Calculated properties

In2WO4 in #164 by r²SCAN with spin–orbit coupling -> valence spin splitting 0.00 meV, valence spin splitting coefficient α 0.00 eV Å, conduction spin splitting 0.00 meV, conduction spin splitting coefficient α 0.00 eV Å
CsAu2AsS4 in #23 by r²SCAN with spin–orbit coupling -> valence spin splitting 40 meV, valence spin splitting coefficient α 0.30 eV Å, conduction spin splitting 2 meV
tin tungstate (SnWO4) in #52 by r²SCAN with spin–orbit coupling -> valence spin splitting 0.00 meV, valence spin splitting coefficient α 0.00 eV Å, conduction spin splitting 0.00 meV, conduction spin splitting coefficient α 0.00 eV Å
RbNbTeO6 in #74 by r²SCAN with spin–orbit coupling -> valence spin splitting 0.00 meV, valence spin splitting coefficient α 0.00 eV Å, conduction spin splitting 0.00 meV, conduction spin splitting coefficient α 0.00 eV Å
PaO(AsO4) in #15 by r²SCAN with spin–orbit coupling -> valence spin splitting 0.00 meV, valence spin splitting coefficient α 0.00 eV Å, conduction spin splitting 0.00 meV, conduction spin splitting coefficient α 0.00 eV Å
Al3BC3 in #185 by r²SCAN with spin–orbit coupling -> valence spin splitting 0.00 meV, conduction spin splitting 0.00 meV
gamma-tristrontium tungstate by r²SCAN with spin–orbit coupling -> valence spin splitting 5 meV, valence spin splitting coefficient α 0.06 eV Å, conduction spin splitting 0.00 meV, conduction spin splitting coefficient α 0.06 eV Å
Cs2ZnPH in P21/m by r²SCAN with spin–orbit coupling -> valence spin splitting 0.00 meV, valence spin splitting coefficient α 0.00 eV Å, conduction spin splitting 0.00 meV, conduction spin splitting coefficient α 0.00 eV Å
Na2TlGaF6 in R3 by r²SCAN with spin–orbit coupling -> valence spin splitting 5 meV, conduction spin splitting 11 meV, conduction spin splitting coefficient α 0.21 eV Å
Na4HgP2 in #166 by r²SCAN with spin–orbit coupling -> valence spin splitting 0.00 meV, valence spin splitting coefficient α 0.00 eV Å, conduction spin splitting 0.00 meV, conduction spin splitting coefficient α 0.00 eV Å
KLYF (KLiYF5) in #14 by r²SCAN with spin–orbit coupling -> valence spin splitting 0.00 meV, valence spin splitting coefficient α 0.00 eV Å, conduction spin splitting 0.00 meV, conduction spin splitting coefficient α 0.00 eV Å
NaZnAsS3 in #11 by r²SCAN with spin–orbit coupling -> valence spin splitting 0.00 meV, valence spin splitting coefficient α 0.00 eV Å, conduction spin splitting 0.00 meV, conduction spin splitting coefficient α 0.00 eV Å
C7H4BrNO3 in #14 by r²SCAN with spin–orbit coupling -> valence spin splitting 0.00 meV, valence spin splitting coefficient α 0.00 eV Å, conduction spin splitting 0.00 meV, conduction spin splitting coefficient α 0.00 eV Å
Rb2PdF6 in Fm-3m by r²SCAN with spin–orbit coupling -> valence spin splitting 0.00 meV, valence spin splitting coefficient α 0.00 eV Å, conduction spin splitting 0.00 meV, conduction spin splitting coefficient α 0.00 eV Å
C16H12F3NO4 in #2 by r²SCAN with spin–orbit coupling -> valence spin splitting 0.00 meV, valence spin splitting coefficient α 0.00 eV Å, conduction spin splitting 0.00 meV, conduction spin splitting coefficient α 0.00 eV Å
BaInNbO5 in C2/c by r²SCAN with spin–orbit coupling -> valence spin splitting 0.00 meV, valence spin splitting coefficient α 0.00 eV Å, conduction spin splitting 0.00 meV, conduction spin splitting coefficient α 0.00 eV Å